Computed values

1. a single W adatom on one layer of pseudomorphic Ru on Pt(111): DFT (PBEsol) (remark: the same calculation in r2SCAN+rVV10 missed its lab check on metal adatoms; the adatom is metastable, as it's lower once it enters or rearranges the surface; the added element's arrangement is assumed) adatom adsorption energy, E<sub>ads</sub> = E(slab+atom) − E(slab) − E(atom) -8.617 eV
2. (Ca, Ge)-codoped w-AlN with Ca on 25% and Ge on 25% of cation sites, no applied stress, one quasirandom Al<sub>24</sub>Ca<sub>12</sub>Ge<sub>12</sub>N<sub>48</sub> supercell, lowest-energy route found for polarity inversion of 48 f.u., path unconstrained: HSE06 on r2SCAN+rVV10 geometries calculated bandgap (at the transition state) 2.27 eV
3. H-covered Ge(001)-2×1, reaction SiH4(g) + H* → SiH3* + H2(g) (exchange with a surface group; the molecule's Si atom gives one of its own H atoms to the leaving group, and takes the surface's) at a surface Sn atom next to Ge, 2.56 nm² cell: transition-state theory on ωB97M-V//r2SCAN+rVV10 (remark: not checked against measurements; a lower path may exist) decadic logarithm of the rate per available site in 1/s, from the gas phase over the barrier, at 1 Torr and 300 °C -14.7, decadic logarithm of the rate per available site in 1/s, from the gas phase over the barrier, at 1 Torr and 400 °C -11.6, decadic logarithm of the rate per available site in 1/s, from the gas phase over the barrier, at 1 Torr and 500 °C -9.3, log10 k<sub>ads</sub>→TS (k in s⁻¹) at 300 °C -7.7, log10 k<sub>ads</sub>→TS (k in s⁻¹) at 400 °C -4.5, log10 k<sub>ads</sub>→TS (k in s⁻¹) at 500 °C -2.0
4. gas-phase reaction Ga(C<sub>2</sub>H<sub>5</sub>)<sub>2</sub>Cl + HCl → Ga(C<sub>2</sub>H<sub>5</sub>)Cl<sub>2</sub> + C<sub>2</sub>H<sub>6</sub>: PW6B95-D3(BJ)//ωB97X-D3(BJ) (remark: the same calculation in ωB97M-V missed its lab check on activation energies) singlet TS enthalpy relative to isolated reactants (T = 298 K) 32.1 kJ/mol
5. amorphous indium gallium oxide with an atomic In:Ga ratio of 1:2, In atom (bonded to 5 O; 3.50 Å from the defect) at an O vacancy holding two H (charge +2; as one H on metal and a hydroxyl; the missing O was bonded to 2 In and 1 Ga; nearest metals Ga at 1.9 Å, In at 2.3 Å, In at 2.4 Å, In at 3.4 Å and Ga at 3.5 Å): DFT (r2SCAN) (remark: such values missed their lab check, which had only other elements; a learned potential made the glass; includes a lasting rearrangement of the glass) ¹¹⁵In NQCC (C_Q) 68 MHz, EFG asymmetry parameter η 0.83
6. uncovered monoclinic HfO<sub>2</sub> (-111), etch step Cl2(g) → Cl (on 1 Hf and 1 O) + Cl (on 1 Hf), with the surface's Hf-O parted (Cl2 breaking its Cl-Cl bond), lateral cell area of 1.31 nm²: RPBE//r2SCAN+rVV10 (remark: not checked against measurements; a higher saddle may lie on the way; the saddle covers only a later part of the step; the saddle covers only part of the step) activation barrier in the reverse direction 0.30 eV
7. single Cr adatom on F-terminated Si(111) (one F per surface Si atom): r2SCAN+rVV10 (remark: an idealized termination) shortest adatom–F bond length at the saddle point of the hop with the lowest activation energy 2.11 Å, saddle-point height over the outermost atom of the clean surface, lowest-energy hopping path 0.17 Å, magnitude of the adatom's Hirshfeld spin moment at the transition state of the lowest-barrier hop 4.47 Bohr magnetons
8. amorphous indium zinc oxide with an atomic In:Zn ratio of 2:1, In atom (bonded to 6 O; 2.69 Å from the defect) at interstitial H (charge +1; as a hydroxyl; nearest metals In at 2.6 Å, In at 2.7 Å, In at 2.8 Å, In at 2.9 Å and In at 3.0 Å): LAK on r2SCAN geometries (remark: such values missed their lab check, which had only other elements; a learned potential made the glass) ¹¹⁵In NQCC (C_Q) 136 MHz